We ran transition-state theory on optB88-vdW//r2SCAN+rVV10 on H2 adsorbed on a-HfO2 (6.7 OH/nm²) bearing O-MoO2Cl* from O-H* + MoO2Cl2 → O-MoO2Cl* + HCl (slab cell with a surface area of 1.19 nm²) (remark: not checked against measurements; one patch of a glass that a learned potential made) and found that its Arrhenius activation energy of molecular desorption at 250 °C is 0.03 eV, its 150 °C rate constant for desorption as the intact molecule, as log10(k/s⁻¹) is 12.3, its 250 °C rate constant for desorption as the intact molecule, as log10(k/s⁻¹) is 12.4, its 350 °C rate constant for desorption as the intact molecule, as log10(k/s⁻¹) is 12.5 and its 450 °C rate constant for desorption as the intact molecule, as log10(k/s⁻¹) is 12.5.

We ran transition-state theory on rev-vdW-DF2//r2SCAN+rVV10 on 1-hexene adsorbed on methylated amorphous SiO2 with 2.8 Si-CH3/nm² and 1.4 OH/nm² (model of SiOCH) (slab cell with a surface area of 1.45 nm²) (remark: not checked against measurements; one patch of a glass that a learned potential made; the slab may have a lower form) and found that its Arrhenius activation energy of molecular desorption at 250 °C is 0.52 eV, its 150 °C rate constant for desorption as the intact molecule, as log10(k/s⁻¹) is 10.8, its 250 °C rate constant for desorption as the intact molecule, as log10(k/s⁻¹) is 12.0 and its 350 °C rate constant for desorption as the intact molecule, as log10(k/s⁻¹) is 12.8.

When HfCl4 adsorbed on a full inhibitor layer of acetic acid (bound by AcOH → C2H3O* + O* + ½ H2; 3.9 per nm²) on bare Mo(110) (1.54 nm² cell) is calculated with transition-state theory on optB88-vdW//r2SCAN+rVV10 (remark: not checked against measurements; with estimated vibrations), the Arrhenius activation energy of molecular desorption at 250 °C is 1.58 eV, the 150 °C rate constant for desorption as the intact molecule, as log10(k/s⁻¹) is -1.7, the 250 °C rate constant for desorption as the intact molecule, as log10(k/s⁻¹) is 1.9 and the 350 °C rate constant for desorption as the intact molecule, as log10(k/s⁻¹) is 4.3.

When dicarbonyl(cyclopentadienyl)(ethyl)ruthenium adsorbed on a full inhibitor layer of acetylacetone (enol) (bound by Hacac → C5H7O2* + ½ H2; 2.5 per nm²) on clean Ru(0001) (slab cell with a surface area of 1.57 nm²) is calculated with transition-state theory on r2SCAN+rVV10 (remark: not checked against measurements; with estimated vibrations), the Arrhenius activation energy of molecular desorption at 250 °C is 0.70 eV, the log10 of the frequency factor for molecular desorption in s⁻¹ at 250 °C is 17.9, the 150 °C rate constant for desorption as the intact molecule, as log10(k/s⁻¹) is 9.6, the 250 °C rate constant for desorption as the intact molecule, as log10(k/s⁻¹) is 11.2 and the 350 °C rate constant for desorption as the intact molecule, as log10(k/s⁻¹) is 12.3.

We ran transition-state theory on optB88-vdW//r2SCAN+rVV10 on bis(diethylamino)silane adsorbed on a full inhibitor layer of butanethiol (bound by BuSH → C4H9* + S* + ½ H2; 2.7 per nm²) on clean W(110) (slab cell with a surface area of 1.48 nm²) (remark: not checked against measurements; with estimated vibrations) and found that its Arrhenius activation energy of molecular desorption at 250 °C is 1.03 eV, its 150 °C rate constant for desorption as the intact molecule, as log10(k/s⁻¹) is 6.6, its 250 °C rate constant for desorption as the intact molecule, as log10(k/s⁻¹) is 9.0 and its 350 °C rate constant for desorption as the intact molecule, as log10(k/s⁻¹) is 10.5.

We ran transition-state theory on HSE06-D3(BJ)//r2SCAN+rVV10 on HfCl4 adsorbed on a full inhibitor layer of dichlorodimethylsilane (bound by SiMe2Cl2 + H* → SiC2H6Cl* + HCl; 2.6 per nm²), less one molecule per cell, on amorphous Si3N4, surface groups: 4.3 NH2/nm² + 4.3 NH/nm² (slab cell with a surface area of 1.16 nm²) (remark: not checked against measurements; one patch of a glass that a learned potential made; the slab has a lower form; with estimated vibrations) and found that its Arrhenius activation energy of molecular desorption at 250 °C is 1.94 eV, its 150 °C rate constant for desorption as the intact molecule, as log10(k/s⁻¹) is -4.3, its 250 °C rate constant for desorption as the intact molecule, as log10(k/s⁻¹) is 0.2 and its 350 °C rate constant for desorption as the intact molecule, as log10(k/s⁻¹) is 3.1.

When diethyl disulfide adsorbed on a-Al2O3 with a surface OH coverage of 7.2 per nm² (slab cell with a surface area of 1.11 nm²) is calculated with transition-state theory on ωB97M-V//r2SCAN+rVV10 (remark: not checked against measurements; one patch of a glass that a learned potential made; the slab has a lower form), the Arrhenius activation energy of molecular desorption at 250 °C is 1.03 eV, the 150 °C rate constant for desorption as the intact molecule, as log10(k/s⁻¹) is 5.0, the 250 °C rate constant for desorption as the intact molecule, as log10(k/s⁻¹) is 7.4, the 350 °C rate constant for desorption as the intact molecule, as log10(k/s⁻¹) is 9.0 and the 450 °C rate constant for desorption as the intact molecule, as log10(k/s⁻¹) is 10.1.